Relaxed structures from a DFT study of Ti on Si's site at the 90° Shockley partial in Si (Fd-3m)

They can include metastable forms and reference structures, such as a clean host or a free molecule. Learned potentials proposed many of the starting structures, and made any amorphous part.

The defect in the dipole's cell (Si575Ti), relaxed in r2SCAN:
576
Lattice="18.8433 -18.9121 -0.0004 21.0148 18.9121 -0.0003 0 0 15.3992" pbc="T T T"
Si 16.451 -13.001 0.043
Si 23.084 -12.993 0.044
Si 18.666 -12.21 0.037
Si 25.256 -12.159 0.038
Si 11.927 -9.866 0.028
Si 7.477 -6.664 0.048
Si 9.707 -5.794 0.044
Si 30.713 5.766 0.04
Si 32.943 6.642 0.044
Si 26.256 9.049 -0.002
Si 28.496 9.846 0.028
Si 21.752 12.21 0.035
Si 17.328 13.013 0.029
Si 23.969 12.995 0.045
Si 21.01 -16.155 0.099
Si 16.545 -15.361 0.081
Si 9.698 -3.376 0.066
Si 31.773 -2.864 0.1
Si 5.069 -2.752 0.106
Si 35.346 2.74 0.091
Si 8.652 2.9 0.128
Si 30.705 3.342 0.052
Si 4.343 3.566 0.1
Si 17.22 15.363 0.071
Si 23.872 15.355 0.087
Si 19.402 16.162 0.082
Si 37.906 -0.398 0.157
Si 2.487 0.4 0.189
Si 35.623 0.383 0.192
Si 4.744 -0.395 0.258
Si 31.291 -0.599 0.532
Si 9.098 0.621 0.53
Si 11.367 0.633 1.423
Si 29.034 -0.62 1.461
Si 15.747 -0.393 1.694
Si 26.424 -3.595 1.822
Si 13.149 -3.475 1.823
Si 19.892 -3.543 1.836
Si 28.635 -2.904 1.802
Si 15.45 -2.74 1.821
Si 22.126 -2.739 1.832
Si 22.385 -0.388 1.785
Si 18.01 0.4 1.76
Si 24.63 0.41 1.752
Si 18.284 2.752 1.818
Si 24.961 2.752 1.839
Si 11.78 2.916 1.783
Si 13.994 3.605 1.802
Si 20.523 3.551 1.832
Si 14.053 5.946 1.841
Si 15.293 -9.845 1.927
Si 21.944 -9.848 1.919
Si 28.521 -9.796 1.869
Si 17.524 -9.059 1.917
Si 24.14 -9.042 1.91
Si 30.738 -6.787 1.867
Si 17.556 -6.695 1.877
Si 24.159 -6.699 1.873
Si 13.085 -5.858 1.878
Si 19.787 -5.903 1.872
Si 26.364 -5.931 1.853
Si 27.259 3.492 1.85
Si 20.629 5.91 1.868
Si 27.332 5.866 1.891
Si 16.253 6.729 1.856
Si 22.863 6.698 1.88
Si 9.688 6.801 1.862
Si 16.267 9.081 1.885
Si 22.897 9.061 1.916
Si 11.904 9.811 1.869
Si 25.131 9.842 1.928
Si 18.472 9.861 1.91
Si 18.432 12.214 1.948
Si 17.691 -16.149 2.012
Si 19.889 -15.355 2.012
Si 13.091 -13.026 1.975
Si 19.784 -12.999 1.968
Si 15.317 -12.216 1.962
Si 21.982 -12.202 1.962
Si 10.815 -9.034 1.955
Si 10.828 -6.627 1.958
Si 32.912 -5.966 1.953
Si 6.321 -5.893 1.978
Si 32.852 -3.637 2.012
Si 6.249 -3.519 2.016
Si 34.985 -2.76 2.02
Si 8.469 -2.652 2.027
Si 31.955 2.65 2.015
Si 5.443 2.767 2.035
Si 34.177 3.516 2.005
Si 7.571 3.661 2.04
Si 7.51 5.993 1.969
Si 29.595 6.617 1.954
Si 29.611 9.024 1.955
Si 25.108 12.213 1.964
Si 20.632 13.004 1.961
Si 20.525 15.36 2.001
Si 22.726 16.148 2.015
Si 1.398 -0.404 2.095
Si 38.993 0.401 2.079
Si 34.61 -0.416 2.174
Si 5.817 0.42 2.203
Si 8.095 -0.312 2.388
Si 32.332 0.319 2.372
Si 12.379 -0.302 3.421
Si 28.041 0.312 3.46
Si 25.749 -0.399 3.625
Si 14.674 0.411 3.595
Si 29.647 -3.745 3.746
Si 25.42 -2.743 3.737
Si 12.027 -2.646 3.741
Si 19.075 -0.396 3.7
Si 21.327 0.411 3.715
Si 14.999 2.757 3.721
Si 17.219 3.555 3.745
Si 10.776 3.76 3.735
Si 18.638 -9.844 3.847
Si 25.225 -9.825 3.84
Si 14.169 -9.052 3.848
Si 20.852 -9.05 3.839
Si 27.422 -9.049 3.796
Si 14.197 -6.67 3.808
Si 20.882 -6.691 3.801
Si 27.424 -6.73 3.78
Si 29.642 -6.05 3.779
Si 16.451 -5.903 3.797
Si 23.096 -5.889 3.793
Si 16.549 -3.539 3.754
Si 23.198 -3.532 3.757
Si 18.808 -2.749 3.756
Si 28.397 2.655 3.753
Si 21.604 2.762 3.759
Si 23.865 3.551 3.768
Si 17.316 5.917 3.782
Si 23.967 5.912 3.804
Si 10.781 6.066 3.775
Si 12.999 6.746 3.774
Si 19.537 6.702 3.796
Si 26.222 6.679 3.819
Si 13.001 9.066 3.796
Si 19.567 9.059 3.831
Si 15.196 9.847 3.831
Si 21.784 9.849 3.845
Si 21.01 -16.155 3.944
Si 16.557 -15.353 3.931
Si 16.457 -12.993 3.892
Si 23.084 -12.993 3.893
Si 18.672 -12.205 3.887
Si 25.256 -12.158 3.887
Si 11.931 -9.854 3.88
Si 7.477 -6.661 3.899
Si 9.707 -5.793 3.895
Si 9.698 -3.374 3.917
Si 35.36 2.753 3.941
Si 30.729 3.38 3.906
Si 4.342 3.566 3.948
Si 30.719 5.792 3.892
Si 32.951 6.659 3.895
Si 26.254 9.057 3.853
Si 28.496 9.85 3.88
Si 15.165 12.179 3.873
Si 21.751 12.209 3.881
Si 17.341 13.002 3.884
Si 23.969 12.993 3.893
Si 17.244 15.353 3.934
Si 23.871 15.353 3.932
Si 19.421 16.159 3.94
Si 31.775 -2.882 3.956
Si 5.068 -2.753 3.952
Si 37.948 -0.396 4.023
Si 2.49 0.4 4.019
Si 8.651 2.898 3.978
Si 4.745 -0.396 4.097
Si 35.687 0.397 4.072
Si 31.334 -0.607 4.36
Si 9.095 0.619 4.382
Si 29.08 -0.617 5.304
Si 11.364 0.631 5.275
Si 15.746 -0.392 5.549
Si 28.65 -2.898 5.649
Si 22.426 -0.387 5.625
Si 18.008 0.402 5.619
Si 24.694 0.402 5.581
Si 11.778 2.914 5.636
Si 28.521 -9.794 5.718
Si 30.736 -6.778 5.716
Si 17.56 -6.692 5.727
Si 24.165 -6.693 5.722
Si 13.085 -5.856 5.729
Si 19.792 -5.899 5.721
Si 26.371 -5.923 5.701
Si 26.435 -3.585 5.665
Si 13.149 -3.474 5.675
Si 19.899 -3.539 5.684
Si 15.449 -2.739 5.673
Si 22.136 -2.735 5.678
Si 24.977 2.748 5.682
Si 18.283 2.754 5.67
Si 27.276 3.482 5.684
Si 13.992 3.604 5.655
Si 20.523 3.552 5.689
Si 14.052 5.944 5.697
Si 20.628 5.912 5.721
Si 27.34 5.861 5.735
Si 16.255 6.722 5.719
Si 22.862 6.699 5.734
Si 9.687 6.802 5.712
Si 11.903 9.818 5.718
Si 13.097 -13.019 5.824
Si 19.79 -12.994 5.818
Si 15.323 -12.211 5.813
Si 21.987 -12.198 5.812
Si 15.297 -9.84 5.777
Si 21.948 -9.844 5.769
Si 17.528 -9.055 5.767
Si 10.816 -9.031 5.807
Si 24.144 -9.036 5.76
Si 10.828 -6.625 5.809
Si 32.916 -5.973 5.807
Si 6.319 -5.891 5.829
Si 7.509 5.993 5.819
Si 29.6 6.622 5.807
Si 29.612 9.028 5.808
Si 16.272 9.069 5.761
Si 22.896 9.062 5.769
Si 25.129 9.844 5.783
Si 18.477 9.853 5.763
Si 18.442 12.204 5.801
Si 25.105 12.215 5.816
Si 20.64 12.999 5.813
Si 17.703 -16.143 5.862
Si 19.899 -15.349 5.863
Si 32.858 -3.645 5.867
Si 6.246 -3.517 5.867
Si 34.992 -2.765 5.869
Si 8.467 -2.651 5.877
Si 1.437 -0.402 5.939
Si 39.057 0.413 5.919
Si 31.969 2.661 5.862
Si 5.44 2.767 5.884
Si 34.19 3.523 5.856
Si 7.569 3.661 5.89
Si 20.54 15.354 5.856
Si 22.737 16.147 5.866
Si 34.634 -0.418 6.025
Si 5.805 0.419 6.053
Si 8.087 -0.312 6.239
Si 32.354 0.328 6.201
Si 12.375 -0.303 7.271
Si 28.092 0.316 7.319
Si 14.668 0.409 7.445
Si 19.097 -0.396 7.548
Si 25.79 -0.401 7.478
Si 27.424 -9.043 7.646
Si 27.429 -6.723 7.629
Si 29.646 -6.037 7.632
Si 16.453 -5.902 7.647
Si 23.102 -5.885 7.643
Si 29.655 -3.732 7.6
Si 16.554 -3.538 7.604
Si 23.205 -3.528 7.604
Si 18.816 -2.748 7.606
Si 25.428 -2.74 7.583
Si 12.025 -2.647 7.591
Si 21.363 0.405 7.562
Si 28.416 2.657 7.593
Si 14.997 2.754 7.572
Si 21.616 2.758 7.609
Si 17.218 3.549 7.598
Si 23.881 3.539 7.618
Si 10.775 3.765 7.586
Si 17.319 5.908 7.638
Si 10.781 6.071 7.627
Si 19.536 6.703 7.649
Si 12.998 6.756 7.626
Si 16.464 -12.99 7.742
Si 23.086 -12.991 7.744
Si 18.677 -12.201 7.738
Si 25.258 -12.155 7.738
Si 11.933 -9.857 7.731
Si 18.642 -9.842 7.697
Si 25.228 -9.821 7.69
Si 14.171 -9.052 7.698
Si 20.856 -9.047 7.69
Si 14.199 -6.67 7.659
Si 20.887 -6.688 7.65
Si 9.706 -5.792 7.746
Si 30.727 5.786 7.741
Si 23.973 5.904 7.654
Si 26.228 6.665 7.668
Si 32.955 6.655 7.746
Si 26.256 9.049 7.704
Si 12.998 9.08 7.65
Si 19.568 9.061 7.687
Si 15.189 9.871 7.693
Si 21.784 9.851 7.698
Si 28.495 9.851 7.731
Si 21.753 12.211 7.736
Si 17.345 12.993 7.73
Si 23.969 12.996 7.747
Si 21.011 -16.153 7.797
Si 16.567 -15.347 7.782
Si 7.475 -6.66 7.75
Si 9.696 -3.374 7.767
Si 31.793 -2.891 7.817
Si 5.069 -2.751 7.806
Si 38.01 -0.394 7.844
Si 35.375 2.754 7.788
Si 8.649 2.9 7.828
Si 30.741 3.369 7.762
Si 4.344 3.568 7.799
Si 15.152 12.213 7.75
Si 17.251 15.337 7.778
Si 23.873 15.357 7.788
Si 19.426 16.155 7.786
Si 2.486 0.401 7.885
Si 35.784 0.413 7.867
Si 4.743 -0.394 7.957
Si 31.401 -0.604 8.199
Si 9.091 0.621 8.231
Si 11.361 0.632 9.124
Si 29.14 -0.628 9.17
Si 15.746 -0.394 9.393
Si 24.74 0.388 9.447
Si 26.438 -3.582 9.511
Si 13.149 -3.475 9.524
Si 19.905 -3.54 9.534
Si 28.651 -2.896 9.512
Si 15.449 -2.741 9.521
Si 22.145 -2.738 9.53
Si 22.452 -0.391 9.484
Si 18.009 0.399 9.459
Si 24.993 2.738 9.54
Si 18.285 2.75 9.518
Si 11.777 2.914 9.484
Si 27.297 3.461 9.531
Si 13.991 3.604 9.504
Si 20.524 3.551 9.533
Si 14.052 5.944 9.544
Si 15.293 -9.849 9.627
Si 21.95 -9.843 9.62
Si 28.525 -9.781 9.571
Si 17.525 -9.06 9.617
Si 24.146 -9.034 9.611
Si 17.559 -6.695 9.577
Si 24.169 -6.69 9.572
Si 30.739 -6.747 9.578
Si 13.085 -5.858 9.579
Si 19.793 -5.901 9.571
Si 26.375 -5.918 9.551
Si 27.345 5.847 9.59
Si 20.629 5.911 9.569
Si 29.598 6.619 9.649
Si 16.254 6.722 9.567
Si 22.864 6.698 9.581
Si 9.689 6.812 9.563
Si 16.272 9.069 9.608
Si 22.897 9.062 9.618
Si 11.904 9.842 9.573
Si 25.13 9.843 9.631
Si 18.474 9.859 9.616
Si 17.701 -16.147 9.716
Si 19.897 -15.351 9.715
Si 13.093 -13.043 9.673
Si 19.789 -12.995 9.67
Si 15.319 -12.223 9.662
Si 21.987 -12.198 9.664
Si 10.816 -9.033 9.656
Si 10.828 -6.626 9.659
Si 6.319 -5.89 9.681
Si 32.9 -5.893 9.681
Si 6.247 -3.517 9.719
Si 34.989 -2.798 9.705
Si 8.467 -2.65 9.728
Si 31.993 2.565 9.685
Si 5.443 2.77 9.736
Si 34.194 3.49 9.716
Si 7.571 3.666 9.741
Si 7.512 5.999 9.669
Si 29.612 9.027 9.657
Si 18.437 12.212 9.658
Si 25.107 12.215 9.666
Si 20.637 13.003 9.666
Si 20.536 15.358 9.71
Si 22.734 16.15 9.72
Si 32.792 -3.541 9.813
Si 1.416 -0.401 9.806
Si 34.824 -0.444 9.81
Si 39.022 0.405 9.798
Si 5.809 0.422 9.907
Si 32.608 0.216 9.975
Si 8.089 -0.311 10.09
Si 12.376 -0.303 11.119
Si 28.128 0.267 11.206
Si 14.67 0.409 11.292
Si 25.438 -2.774 11.449
Si 12.026 -2.646 11.44
Si 19.085 -0.399 11.389
Si 25.808 -0.443 11.365
Si 21.343 0.407 11.394
Si 14.998 2.755 11.419
Si 17.219 3.549 11.445
Si 10.775 3.764 11.435
Si 18.637 -9.847 11.547
Si 25.238 -9.808 11.54
Si 14.167 -9.06 11.547
Si 20.852 -9.052 11.539
Si 27.435 -9.015 11.496
Si 14.196 -6.676 11.508
Si 20.883 -6.693 11.5
Si 27.449 -6.686 11.481
Si 29.662 -5.957 11.485
Si 16.45 -5.907 11.496
Si 23.099 -5.893 11.494
Si 29.719 -3.628 11.464
Si 16.551 -3.542 11.451
Si 23.204 -3.538 11.459
Si 18.813 -2.751 11.452
Si 28.415 2.622 11.46
Si 21.612 2.758 11.453
Si 23.876 3.543 11.46
Si 17.32 5.908 11.485
Si 23.971 5.906 11.5
Si 10.781 6.07 11.474
Si 19.537 6.703 11.497
Si 26.227 6.668 11.512
Si 12.998 6.753 11.472
Si 12.999 9.075 11.492
Si 19.568 9.061 11.536
Si 15.188 9.869 11.535
Si 21.784 9.851 11.547
Si 21.013 -16.151 11.649
Si 16.562 -15.358 11.635
Si 16.455 -13 11.594
Si 23.09 -12.986 11.594
Si 18.67 -12.207 11.588
Si 25.263 -12.145 11.587
Si 11.928 -9.865 11.579
Si 7.476 -6.661 11.6
Si 9.706 -5.792 11.595
Si 9.697 -3.374 11.617
Si 31.682 -2.372 11.602
Si 35.372 2.73 11.645
Si 30.762 3.346 11.591
Si 30.72 5.783 11.581
Si 32.953 6.641 11.593
Si 26.256 9.05 11.55
Si 28.495 9.85 11.581
Si 15.147 12.21 11.581
Si 21.753 12.211 11.585
Si 17.335 13.007 11.588
Si 23.969 12.996 11.596
Si 17.239 15.356 11.638
Si 23.872 15.356 11.638
Si 19.418 16.158 11.643
Si 5.069 -2.75 11.656
Si 37.96 -0.398 11.74
Si 2.486 0.402 11.739
Ti 30.809 0.414 11.697
Si 8.65 2.9 11.678
Si 4.346 3.572 11.65
Si 4.743 -0.393 11.808
Si 35.7 0.38 11.796
Si 9.094 0.621 12.081
Si 11.364 0.632 12.973
Si 15.746 -0.394 13.241
Si 29.098 -0.604 13.251
Si 22.415 -0.393 13.311
Si 18.008 0.399 13.306
Si 24.682 0.395 13.277
Si 11.778 2.915 13.333
Si 28.524 -9.783 13.415
Si 30.733 -6.757 13.402
Si 17.554 -6.701 13.426
Si 24.163 -6.697 13.424
Si 13.085 -5.859 13.427
Si 19.787 -5.906 13.42
Si 26.368 -5.927 13.408
Si 26.438 -3.595 13.391
Si 13.149 -3.476 13.373
Si 19.896 -3.545 13.381
Si 32.756 -3.474 13.447
Si 28.644 -2.893 13.383
Si 15.449 -2.741 13.369
Si 22.134 -2.742 13.377
Si 18.285 2.75 13.366
Si 24.976 2.741 13.378
Si 27.281 3.464 13.393
Si 13.992 3.604 13.352
Si 20.523 3.551 13.381
Si 27.339 5.848 13.429
Si 14.052 5.944 13.392
Si 20.629 5.91 13.417
Si 16.255 6.721 13.414
Si 22.864 6.698 13.429
Si 9.688 6.811 13.409
Si 16.272 9.069 13.45
Si 11.904 9.835 13.411
Si 13.074 -13.063 13.525
Si 19.787 -12.997 13.519
Si 15.304 -12.236 13.513
Si 21.984 -12.2 13.513
Si 15.285 -9.859 13.477
Si 21.947 -9.847 13.469
Si 17.518 -9.067 13.467
Si 10.815 -9.037 13.505
Si 24.142 -9.039 13.46
Si 10.828 -6.629 13.507
Si 6.319 -5.891 13.53
Si 32.87 -5.849 13.462
Si 34.16 3.463 13.546
Si 7.512 5.998 13.518
Si 29.598 6.606 13.505
Si 29.613 9.019 13.502
Si 22.897 9.062 13.466
Si 25.13 9.843 13.479
Si 18.473 9.86 13.464
Si 18.436 12.213 13.504
Si 25.107 12.215 13.515
Si 20.636 13.002 13.515
Si 17.699 -16.148 13.569
Si 19.895 -15.352 13.565
Si 6.247 -3.517 13.568
Si 34.951 -2.752 13.554
Si 8.468 -2.65 13.578
Si 31.931 2.568 13.567
Si 5.443 2.77 13.586
Si 7.571 3.665 13.59
Si 20.533 15.357 13.559
Si 22.731 16.149 13.57
Si 1.417 -0.403 13.658
Si 34.51 -0.424 13.686
Si 39.025 0.406 13.654
Si 32.123 0.157 13.81
Si 5.81 0.421 13.757
Si 8.091 -0.311 13.94
Si 12.378 -0.303 14.968
Si 27.915 0.322 15.069
Si 14.672 0.409 15.142
Si 19.083 -0.398 15.239
Si 25.671 -0.408 15.218
Si 21.341 0.407 15.246
Si 27.422 -9.05 15.346
Si 27.425 -6.732 15.333
Si 29.644 -6.058 15.333
Si 16.45 -5.906 15.346
Si 23.091 -5.895 15.343
Si 29.652 -3.758 15.312
Si 16.55 -3.541 15.301
Si 23.186 -3.54 15.311
Si 18.811 -2.751 15.302
Si 25.403 -2.755 15.296
Si 12.027 -2.647 15.289
Si 28.366 2.647 15.328
Si 14.999 2.754 15.268
Si 21.609 2.758 15.302
Si 17.22 3.548 15.294
Si 23.872 3.544 15.309
Si 10.777 3.766 15.284
Si 17.32 5.907 15.332
Si 23.97 5.907 15.348
Si 10.782 6.072 15.322
Si 19.537 6.702 15.346
Si 12.999 6.755 15.319
Si 12.998 9.078 15.336
Si 18.634 -9.85 15.396
Si 25.226 -9.826 15.39
Si 14.165 -9.059 15.397
Si 20.849 -9.055 15.388
Si 14.196 -6.675 15.357
Si 20.877 -6.696 15.35
Si 26.226 6.667 15.361
Si 19.568 9.061 15.383
Si 15.181 9.891 15.361
Si 21.784 9.85 15.396
Si 15.134 12.242 15.383
